First-principles data

## wurtzite AlN, W_Al center, q = +3
PBEsol results
shortest W–N distance around W (×3): 1.88 Å
harmonic tungsten–nitrogen stretch constant for the 3 closest nitrogen atoms: 24.8 eV/Å²
4th shortest W–N interatomic distance: 1.88 Å
W–N stretching force constant for the 4th nearest N atom: 23.2 eV/Å²